SrLaNi2P2 (strontium lanthanum nickel phosphide) [P-3m1, #164] by r2SCAN -> elastic modulus c11 176 GPa, elastic modulus c12 74.5 GPa, elastic modulus c13 57.6 GPa, elastic modulus c33 143 GPa, elastic modulus c44 46.9 GPa, elastic modulus c14 -5.9 GPa
Ag(C4H4N2)(NO2) [C2/c, #15] by r2SCAN+rVV10 -> elastic modulus c11 31.5 GPa, elastic modulus c12 28.2 GPa, elastic modulus c13 19.6 GPa, elastic modulus c22 43.3 GPa, elastic modulus c23 15.5 GPa, elastic modulus c33 30.5 GPa
Zr6Pt7Ga16 [Fm-3m] by r2SCAN -> elastic modulus c11 202 GPa, elastic modulus c12 102 GPa, elastic modulus c44 55.6 GPa
Ba2In2Sn2As [C2/m] by r2SCAN -> elastic modulus c46 4.1 GPa
Rh-Pt compound RhPt8 [I4/mmm, #139] by r2SCAN -> elastic modulus c11 374 GPa, elastic modulus c12 167 GPa, elastic modulus c13 222 GPa, elastic modulus c33 332 GPa, elastic modulus c44 104 GPa, elastic modulus c66 55.3 GPa
BaSr2Mn2Si4O14 [C2, #5] by r2SCAN+U -> elastic modulus c11 182 GPa, elastic modulus c12 72.2 GPa, elastic modulus c13 62.2 GPa, elastic modulus c22 215 GPa, elastic modulus c23 61.8 GPa, elastic modulus c33 175 GPa
Sr-Ag-In compound Sr2Ag7In [P-4m2, #115] by r2SCAN -> elastic modulus c11 59.8 GPa, elastic modulus c12 48.2 GPa, elastic modulus c13 56.4 GPa, elastic modulus c33 85.3 GPa, elastic modulus c44 16.9 GPa, elastic modulus c66 15.1 GPa
Sr-La-Ni-Ga compound SrLa2Ni4Ga2 [C2/m, #12] by r2SCAN -> elastic modulus c46 7.5 GPa
La4GaC [Cmc21] by r2SCAN -> elastic modulus c11 74.8 GPa, elastic modulus c12 37.0 GPa, elastic modulus c13 27.2 GPa, elastic modulus c22 53.5 GPa, elastic modulus c23 22.1 GPa, elastic modulus c33 56.6 GPa
SrAlON [Pca21] by r2SCAN -> elastic modulus c11 185 GPa, elastic modulus c12 77.7 GPa, elastic modulus c13 82.5 GPa, elastic modulus c22 168 GPa, elastic modulus c23 59.7 GPa, elastic modulus c33 261 GPa
Sr-Cu-In compound SrCu2In2 [C2/m, #12] by r2SCAN -> elastic modulus c11 70.4 GPa, elastic modulus c12 35.4 GPa, elastic modulus c13 37.2 GPa, elastic modulus c22 78.4 GPa, elastic modulus c23 39.3 GPa, elastic modulus c33 105 GPa
Sm-Zn compound SmZn5 [P6/mmm, #191] by r2SCAN -> elastic modulus c11 139 GPa, elastic modulus c12 66.3 GPa, elastic modulus c13 54.8 GPa, elastic modulus c33 180 GPa, elastic modulus c44 66.9 GPa
Ti2NbP2 (titanium niobium phosphide) [P4/mbm, #127] by r2SCAN -> elastic modulus c11 285 GPa, elastic modulus c12 81.9 GPa, elastic modulus c13 123 GPa, elastic modulus c33 266 GPa, elastic modulus c44 104 GPa, elastic modulus c66 95.3 GPa
C18H20CuN4O6 [P-1, #2] by r2SCAN+rVV10 -> elastic modulus c45 1.5 GPa, elastic modulus c46 -4.6 GPa, elastic modulus c56 -3.4 GPa
Sc-Rh compound Sc6Rh5 [Immm, #71] by r2SCAN -> elastic modulus c11 190 GPa, elastic modulus c12 78.9 GPa, elastic modulus c13 105 GPa, elastic modulus c22 236 GPa, elastic modulus c23 71.3 GPa, elastic modulus c33 190 GPa
TiMoPd6 [Pmm2] by r2SCAN -> elastic modulus c11 350 GPa, elastic modulus c12 129 GPa, elastic modulus c13 151 GPa, elastic modulus c22 361 GPa, elastic modulus c23 148 GPa, elastic modulus c33 327 GPa
Fe-Rh-Cu-Ga compound FeRh4CuGa2 [P4/mmm, #123] by r2SCAN -> elastic modulus c11 359 GPa, elastic modulus c12 120 GPa, elastic modulus c13 174 GPa, elastic modulus c33 299 GPa, elastic modulus c44 116 GPa, elastic modulus c66 61.7 GPa
WAlB4 (tungsten aluminum boride) [Immm, #71] by r2SCAN -> elastic modulus c44 148 GPa, elastic modulus c55 101 GPa, elastic modulus c66 176 GPa
Ca2Ni2Rh3B4 [Fmmm] by r2SCAN -> elastic modulus c44 82.9 GPa, elastic modulus c55 77.0 GPa, elastic modulus c66 33.5 GPa
La-Rh compound La5Rh [C2/m, #12] by r2SCAN -> elastic modulus c44 6.6 GPa, elastic modulus c55 17.9 GPa, elastic modulus c66 16.4 GPa, elastic modulus c15 -2.6 GPa, elastic modulus c25 -6.5 GPa, elastic modulus c35 4.7 GPa
Ba4AlNbO8 (barium aluminum niobium oxide) [P21/c, #14] by r2SCAN -> elastic modulus c44 37.8 GPa, elastic modulus c55 42.1 GPa, elastic modulus c66 39.5 GPa, elastic modulus c15 1.8 GPa, elastic modulus c25 -2.4 GPa, elastic modulus c35 17.3 GPa
C6H5N2NaO6 [C2] by r2SCAN+rVV10 -> elastic modulus c11 93.2 GPa, elastic modulus c12 15.9 GPa, elastic modulus c13 15.6 GPa, elastic modulus c22 38.9 GPa, elastic modulus c23 11.2 GPa, elastic modulus c33 31.5 GPa
Sr3Ga4O9 (strontium gallium oxide) [P-1, #2] by r2SCAN -> elastic modulus c44 36.1 GPa, elastic modulus c55 32.2 GPa, elastic modulus c66 26.3 GPa, elastic modulus c14 -5.3 GPa, elastic modulus c15 -0.8 GPa, elastic modulus c16 11.2 GPa
Sr3Au9In2 [Immm] by r2SCAN -> elastic modulus c44 21.8 GPa, elastic modulus c55 9.8 GPa, elastic modulus c66 23.6 GPa